r²SCAN on r²SCAN+rVV10 geometries predicts that a free-standing (-111) film of 6 cation layers cut from monoclinic (P21/c) ZrO2 (bare, doped with 1 Zn for Zr and 1 O vacancy per 44 Å² cell, dopants in the middle layers) (remark: not checked against measurements) has a solution energy for uptake of wurtzite ZnO and release of monoclinic ZrO₂ of 2.136 eV per Zn and an absolute difference in vacuum-level step between the doped and undoped films of 0.40 eV.